| Formula | Symmetry | System | Method | Remark | Result |
|---|---|---|---|---|---|
| Zr-Ni-Cu compound Zr4NiCu | I422 | - | LDA | - | computed band gap Eg 0.0 eV |
| Mo3ReS7Te | Pm | neutral missing S atom (v_{S}) (site 6 of 7), 24 atoms per supercell, pure elements as reference | rVV10 | - | defect formation energy 3.0 eV |
| strontium bismuth oxide (SrBi2O4) | C2/m | As dopant on an O site (As_{O}) (site 3 of 4), substituted fraction x = 1/16 | MACE-MPA-0+D3(BJ) (machine-learned potential) | - | energy of substitution 4.6 eV |
| La-Pd-Au-In compound LaPdAuIn | R3m | (11-20) surface, 4.7 Å thick layer | optB88-vdW | - | work function φ 3.0 eV |
| Ta-Rh compound TaRh | - | slab model of the (001) surface, approximately 11 Å in thickness, {0001}-oriented with respect to the parent hexagonal axes | HSE06 | - | computed band gap Eg 0.0 eV |
| Gd2Ge2O7 | P1 | neutral missing Gd atom (v_{Gd}) (site 2 of 4), calculated in a cell of 44 atoms | HSE06 | doubtful | computed largest eigenvalue gap in the neighborhood of the Fermi level 2.837 eV; computed energy of the lowest unoccupied state relative to the highest occupied state 0.453 eV; net μ_spin per cell 48 μ_B; maximum local spin moment 6.952 μ_B |
| Ti-Fe compound Ti7Fe6 | R-3m | - | EAM (force field) | - | single-crystal elastic constant C44 43.65 GPa; frequency of the highest optical mode at Γ in the computed cell 388.0 cm^-1; Poisson's ratio νH in the Hill approximation 0.322; vL (polycrystal) 6.200 km s⁻¹; shear sound speed (polycrystalline) 3.179 km s⁻¹; elastic-constant Debye temperature TD 435.8 K |
| Se4TeZr | C2/m | - | HSE06+D3 | - | average spacing between neighboring layers 6.249 angstrom |
| BaSe3 | Cmcm | As substituting for Se (5-fold site), 1 in 24 | r²SCAN+D3(BJ)-ATM | - | net μ_spin per cell 1 μ_B; maximum local spin moment 0.304 μ_B |
| Br4CsSTa | C2 | - | PET-MAD-S 1.6 (machine-learned potential) | - | G_VRH 8.10 GPa; polycrystalline Young's modulus (Hill) 19.42 GPa; Poisson's ratio νH in the Hill approximation 0.199; vL (polycrystal) 2.121 km s⁻¹; shear sound speed (polycrystalline) 1.300 km s⁻¹; elastic-constant Debye temperature TD 133.2 K |
| LaNa2S3SbTe | Pm | - | PET-OMAD-S (machine-learned potential) | - | volume 26 Å3/atom |
| YCr2CoC | P4/mmm | - | r2SCAN | doubtful: the cell isn't fully relaxed | density of electronic states g(E) within roughly 0.4 eV on either side of the Fermi level 0.689 states/eV per atom; DOS spin polarization near EF -43.38 %; maximum local spin moment 2.326 μ_B |